Calculated properties

crystal & case & theory & remark & binding energy against the free atom (positive if bound) [eV] \\
\hline
single Mn atom adsorbed on the bare Ta-terminated θ-TaN(0001) surface & unreacted with the surface & r2SCAN+rVV10 & this method missed its lab check; the program warned about an electronic state; the slab's magnetism may be an artefact & 3.61 \\